{"formula": "calcium pyroniobate (Ca2Nb2O7)", "sg": "C2/m, no. 12", "xc": "DFT (PBEsol)", "remark": "without LO-TO splitting", "highest zone-center phonon [cm⁻¹]": 868}
{"formula": "L12 CrPt3", "case": "biaxially strained by +1.5% in the (001) plane", "xc": "r2SCAN meta-GGA", "remark": "without LO-TO splitting", "highest zone-center phonon [cm⁻¹]": 208}
{"formula": "Pb2IrBiO6", "sg": "R-3, no. 148", "xc": "DFT (PBEsol)", "remark": "without LO-TO splitting", "highest zone-center phonon [cm⁻¹]": 631}
{"formula": "SrLaAg2Ge2", "sg": "P-3m1", "xc": "SevenNet-l3i5 (machine-learned potential)", "remark": "without LO-TO splitting", "highest zone-center phonon [cm⁻¹]": 161}
{"formula": "MgHg2SSe2", "sg": "P3m1, no. 156", "xc": "DFT (PBEsol)", "remark": "without LO-TO splitting", "highest zone-center phonon [cm⁻¹]": 231}
{"formula": "Ti8CuRuRh2", "sg": "I4/mmm", "xc": "r2SCAN meta-GGA", "remark": "without LO-TO splitting", "highest zone-center phonon [cm⁻¹]": 332}
{"formula": "Te2Se", "sg": "P63mc, no. 186", "case": "uniaxially strained by +3% along [1-100]", "xc": "rVV10", "remark": "without LO-TO splitting", "highest zone-center phonon [cm⁻¹]": 174}
{"formula": "SbNS2F6", "sg": "C2/m, no. 12", "case": "at p = 3 GPa", "xc": "PBEsol+D3(BJ)", "remark": "without LO-TO splitting", "highest zone-center phonon [cm⁻¹]": 1542}
{"formula": "W3S8O", "sg": "Cmmm", "case": "at 4 GPa", "xc": "r2SCAN meta-GGA", "remark": "without LO-TO splitting", "highest zone-center phonon [cm⁻¹]": 553}
{"formula": "MoAu2Ag", "sg": "P4/mmm", "xc": "DFT (PBEsol)", "remark": "without LO-TO splitting", "highest zone-center phonon [cm⁻¹]": 199}
{"formula": "SrMgAu2Sn2", "sg": "P-3m1, no. 164", "case": "in the SrMgAu2Ga2 lattice", "xc": "SevenNet-0 (machine-learned potential)", "remark": "without LO-TO splitting", "highest zone-center phonon [cm⁻¹]": 236}
{"formula": "VCu3", "sg": "Pm-3m, no. 221", "case": "in the VIr3 lattice", "xc": "optB88-vdW", "remark": "without LO-TO splitting", "highest zone-center phonon [cm⁻¹]": 198}
{"formula": "TaSi3CGe3", "sg": "Pmm2, no. 25", "xc": "DFT (PBEsol)", "remark": "without LO-TO splitting", "highest zone-center phonon [cm⁻¹]": 631}
{"formula": "InGa4P2As3", "sg": "R3m", "xc": "HSE06 hybrid DFT", "remark": "without LO-TO splitting", "highest zone-center phonon [cm⁻¹]": 378}
{"formula": "Rb2TlTaSe4", "sg": "I-42m, no. 121", "xc": "MACE-MPA-0 (machine-learned potential)", "remark": "without LO-TO splitting", "highest zone-center phonon [cm⁻¹]": 260}
{"formula": "Rb2SnZn2Te4", "sg": "C2/m, no. 12", "xc": "PET-OMAD-S (machine-learned potential)", "remark": "without LO-TO splitting", "highest zone-center phonon [cm⁻¹]": 194}
{"formula": "Al4SeS3", "sg": "Cm, no. 8", "case": "in the Ga4SeS3 lattice", "xc": "rVV10", "remark": "without LO-TO splitting", "highest zone-center phonon [cm⁻¹]": 465}
{"formula": "alpha-strontium metasilicate", "case": "biaxially strained by +0.8% in the (100) plane", "xc": "HSE06 hybrid DFT", "remark": "without LO-TO splitting", "highest zone-center phonon [cm⁻¹]": 1149}
{"formula": "Cd2HgZnS4", "sg": "P3m1", "xc": "PET-MAD-S 1.6+D3(BJ) (machine-learned potential)", "remark": "without LO-TO splitting", "highest zone-center phonon [cm⁻¹]": 333}
{"formula": "MgSnSb2", "sg": "I-42d", "xc": "PET-OMAD-S (machine-learned potential)", "remark": "without LO-TO splitting", "highest zone-center phonon [cm⁻¹]": 253}
{"formula": "GaBNP", "sg": "Pmc21, no. 26", "xc": "DFT (PBEsol)", "remark": "without LO-TO splitting", "highest zone-center phonon [cm⁻¹]": 861}
{"formula": "Ga2SbSe4", "sg": "I4/m", "xc": "HSE06 hybrid DFT", "remark": "without LO-TO splitting", "highest zone-center phonon [cm⁻¹]": 283}
{"formula": "CdIn4Sb4S", "sg": "R3m, no. 160", "xc": "DFT (PBEsol)", "remark": "without LO-TO splitting", "highest zone-center phonon [cm⁻¹]": 287}
{"formula": "Ti8PbGe3", "sg": "Imm2, no. 44", "case": "at p = 2.5 GPa", "xc": "r2SCAN meta-GGA", "remark": "without LO-TO splitting", "highest zone-center phonon [cm⁻¹]": 319}